Computed values

cobalt silicide (CoSi) (P213), free-standing 0.76 nm thick (111) film, top surface Co-terminated (cut 0.71 Å above the next Si layer), bottom surface different, 12 atomic layers, ordered O coverage of 3 nm⁻² on the top surface only; r2SCAN meta-GGA (remark: magnetic here, unlike the bulk, perhaps spuriously); relaxed interlayer spacing (layers 1 and 2 from the top) 0.307 Å; relaxed interlayer spacing (layers 2 and 3 from the top) 0.903 Å; relaxed interlayer spacing (layers 3 and 4 from the top) 0.897 Å
Al(CH3CH(CH2)CH3)2(EtCp) adsorbed on Al-terminated NiAl(100); detailed balance with unit sticking on r2SCAN+rVV10//rev-vdW-DF2 (remark: the same calculation in rev-vdW-DF2 missed its lab check on binding energies; a bond is so stretched that an adsorbate may be little more than its pieces; an adsorbate's ring lies on the surface, and has nearly left its metal; some starts fell apart, so it may be short-lived); log10 of the desorption rate constant in s⁻¹ (200 °C) -11.3; log10 of the desorption rate constant in s⁻¹ (300 °C) -5.6; log10 of the desorption rate constant in s⁻¹ (400 °C) -1.7